DFT (PBE) run on Ta-Ru-Co compound TaRuCo2 (space group P4/mmm), +4.5% shear, axes [001] and [110] finished: density of electronic states g(E) within roughly 0.2 eV on either side of the Fermi level = 1.091 states/eV per atom, mean Fermi speed = 3.082 10⁵ m/s, E_strain = 14.15 meV per atom, shearing stress = 7.795 GPa
DFT (PBEsol) run on CrC2 (space group P6/mmm), on the lattice of CrB2 finished: density of electronic states g(E) within roughly 0.2 eV on either side of the Fermi level = 0.638 states/eV per atom, mean Fermi speed = 4.336 10⁵ m/s, electron spin polarization in an energy window around EF = 32.24 %, largest single-site spin moment (m_max) = 2.038 Bohr magnetons, free-carrier plasma energy averaged over all directions = 7.468 eV, Drude plasma frequency for light polarized in the basal plane = 7.623 eV